DFT results

Task: estimate the PET-OMat-S (machine-learned potential) result for MgAgRbCl$_4$ (I4mm) (remark: without LO-TO splitting).
Answer: highest Γ-point phonon frequency 350 cm^-1